Simulation summary

SrSiTeO₆ (P312) by HSE06 => computed smallest valence-to-conduction band separation at the same k-point 5.60 eV
TiGeO4 (Cmmm), Au on Ti's site by r²SCAN, against HSE06's band edges => donor energy level below the bottom of the conduction band 1.15 eV, acceptor CTL w.r.t. VBM 2.05 eV, ionisation energy of the defect's deepest level with respect to the closer band edge 1.15 eV
Zr₅BN₄ (I4/m), sulfur dissolved at low concentration by r2SCAN => enthalpy of solution of S substituting for N -1.75 eV, N-site substitutional solution enthalpy of S at solute saturation 1.66 eV, change in supercell volume on replacing one nitrogen atom with sulfur 11.3 Å3
Au3F8 (P21/c) by r²SCAN+rVV10, with faces that a learned potential relaxed and DFT didn't => E_f (5 nm NP, from slabs relaxed by MLIP, not DFT) -1.104 eV per atom
Mo₇Nb₈SbO₃₂ (Fmm2) by HSE06 => highest magnetic moment on any atom 1.60 Bohr magnetons, magnetisation μ0M 0.06 T
SnAl₄Ga₄Sb₆Te (F4̄3m), spin polarisation off by r²SCAN+rVV10 => ΔHf -0.20 eV per atom
Au₃Pd₄ (Immm) by r2SCAN => ΔHf -0.08 eV per atom
GaCa₂PN₄ (I4̄) by r2SCAN => atomic volume 12.4 Å³ per atom
Sc3Rh2In3 (Cmcm) by r2SCAN => bulk elastic modulus 87 GPa
ferric antimonate (I4₁md) by r²SCAN+U => calculated density 6.03 g/cm³, energy relative to competing phases -80 meV per atom; vs experiment: FeSbO4 (rutile, P42/mnm): density = 6 g/cm³ (powder)
PdTe₇Se₃₂ (P1), (201̄) surface plane by r²SCAN+rVV10 (remark: may be polar) => γ_surf 0.24 J/m2
Ga₃AsSe₃ (Cm) by r²SCAN+rVV10 => net magnetic moment μ 0.00 μB per atom
Sn₂Pd₅ (Pnma) by r2SCAN => modulus of rigidity (G) 45 GPa, Young's modulus 124 GPa
Sn₃Co₂Mn (Cmmm) by r2SCAN => net magnetic moment μ 0.00 μB per atom
CuAu (Imma), (011) surface by RPBE => vacuum work function 4.60 eV
SnPb₃Te₄ (R3̄m) by HSE06 => computed smallest valence-to-conduction band separation at the same k-point 0.90 eV, bandgap calculated with spin–orbit coupling (SOC) 0.13 eV
ZrTeS (P21/m) by r²SCAN+rVV10 => bulk elastic modulus 27 GPa
GaReGe (I4mm), (001) surface plane by r2SCAN => γ_surf 1.84 J/m2
CsSb4O6I (P6/mmm), (0001) surface by band alignment in G0W0 (on r²SCAN's bands) (remark: about 1.0 eV less on a face of like energy) => G0W0 ionization potential of the most stable surface 7.04 eV, electron affinity χ at the G_0W_0 level 2.85 eV
AgCuZnGeTe4 (I-4) by r2SCAN => bulk elastic modulus 50 GPa
InPt₂La₂ (P4/mbm) by r2SCAN => area-averaged γ of the equilibrium crystal shape (ECS) 0.956 J/m2, relative area of the most exposed facet family in the Wulff construction 40 %, flatness of the Wulff polyhedron 1.05, elongation of the equilibrium morphology 1, sphericity of the Wulff shape 0.95, formation energy of a 5 nm nanoparticle -0.974 eV per atom
Y₃Ge₅ (Fdd2) by a learned potential, on slabs that it relaxed and DFT didn't => weighted surface energy ⟨γ⟩ from the Wulff construction (slabs optimised with an ML potential, not with DFT) 1.12 J/m2, Wulff area fraction of the main facet family from slabs relaxed with a machine-learning potential but not with DFT 27 %, flatness of the equilibrium crystal shape from slabs relaxed with a machine-learning potential rather than DFT 1.04, elongation of the equilibrium crystal shape from slabs relaxed with a machine-learned potential rather than DFT 1.03, equilibrium morphology sphericity (slabs optimised by ML potential, not by DFT) 0.96
schafarzikite-type NiSb₂O₄, (110) surface plane by r²SCAN+U => energy change upon H₂O adsorption on a metal or metalloid ion -0.56 eV, energy change upon NH₃ adsorption on a metal or metalloid ion -0.69 eV, ΔΔE_ads(H₂O − NH₃) at a metal/metalloid ion site 0.13 eV
WSn₇Hg₈Ag₁₆Se₈S₂₄ (Cm) by r²SCAN+rVV10 => ΔHf -0.27 eV per atom